Computed values

Crystal	Symmetry	Case	Method	Remark	Electron effective mass [m_0]	lab value
ZrHf2Pb3O9	No. 123	-	DFT (r2SCAN)	doubtful	0.29	-
zinc-blende indium(III) phosphide	-	+0.75% strain applied along the [110] axis	DFT (r2SCAN)	-	0.07	unstrained InP (zincblende, F-43m): electron mass = 0.078 m_e
ordered Ga0.625Al0.375Se	No. 156	(0001) biaxial strain, ε = -2%	r2SCAN+D3(BJ)	-	0.61	-
ZnCdMgSe3	No. 156	-	DFT (r2SCAN)	-	0.15	-
SnGeSb4Te8	-	2D sheet	DFT (r2SCAN)	doubtful: the k-points may have missed a band edge, or a crossing of bands	0.13	-
Ge3N4 (germanium(IV) nitride)	No. 159	-	DFT-LDA	-	0.27	-
AlGaS3	No. 9	-	GLLB-SC	-	0.40	-
HfZrS3Se	P3m1	-	PBE+D3(BJ)	-	0.50	-
TiCu2Cs2Se4	No. 132	-	DFT (PBEsol)	-	0.78	-
ordered Sn0.125Si0.875C	No. 160	(0001) biaxial strain, ε = +1%	DFT (PBE)	-	0.43	-
MnVPb3O8	No. 160	-	DFT (PBEsol)	doubtful	0.98	-
SnSiO4	P63	at 12 GPa	DFT (PBE)	-	0.51	-
GeBi2Te4	No. 166	external pressure of 3 GPa	DFT (PBE)	-	0.07	-
Al3ScO6	No. 8	-	DFT (PBE)	-	0.40	-
NbScSr2O6	No. 123	-	DFT (PBEsol)	doubtful	0.42	-
BiAuF4	No. 65	-	rev-vdW-DF2	-	0.67	-